Simulation summary

MACE-MPA-0 (machine-learned potential) run on Ag2PdPt [#123] finished: ΔHf = 0.01 eV per atom
vdW-DF2 run on CGaNb2 MAX phase [#194] finished: lowest q = 0 optical phonon frequency ν_opt (minus sign if imaginary) = 72.09 cm^-1
r2SCAN run on FeNiPt2 [#65] finished: total magnetic moment per atom = 1.29 Bohr magnetons per atom
optB88-vdW run on C4NbSi2Ta [#156], uniaxial ε_[11-20] = -2.4%, ε⊥ = 0 finished: N(E) within ~0.2 eV of EF = 0.408 states/eV per atom, strain energy = 8.730 meV per atom, stress along the uniaxial loading direction (positive for tension) = -9.467 GPa
r2SCAN run on AlBe2CuTe4 [#121], at p = 4.5 GPa finished: ε(0) = 9.0
WC run on SrAl2Te4 [I422], -2.25% biaxial strain in the (001) plane, other dimensions held finished: strain energy = 7.038 meV per atom, average in-plane stress (σxx + σyy)/2 (tensile > 0) = -1.646 GPa
mBEEF run on Ba2O5RbTa [#71] finished: ΔHf = -2.92 eV per atom
BLYP run on BaMgAg [P-6m2] finished: average volume per atom = 34.6 Å³ per atom
MGGAC run on ClF6K [#148], +1.5% [11-20] uniaxial strain finished: calculated band gap = 3.64 eV
MACE-MPA-0 (machine-learned potential) run on Al4GaPSb4 [#160], biaxially strained by +3% in the (0001) plane finished: average volume per atom = 29.0 Å³ per atom
r2SCAN run on Ag4CaS4Sr [#12], lattice parameters set to BaCaAg4S4 values finished: lowest q = 0 optical phonon frequency ν_opt (minus sign if imaginary) = 35.07 cm^-1
MS-PBEl run on CrRbS2 [#160], biaxially strained by +2% in the (10-10) plane, cell otherwise fixed finished: total magnetic moment per atom = 0.75 Bohr magnetons per atom
r2SCAN run on BiInS2 [#160] finished: ΔHf = -0.40 eV per atom
LDA run on Fe3ScTa2 [#123] finished: total magnetic moment per atom = 0.16 Bohr magnetons per atom
PET-OMat-S (machine-learned potential) run on HfScSn [#129] finished: lowest q = 0 optical phonon frequency ν_opt (minus sign if imaginary) = 84.49 cm^-1
PET-OMat-S (machine-learned potential) run on Ti2N [P-31m] finished: compression modulus = 189 GPa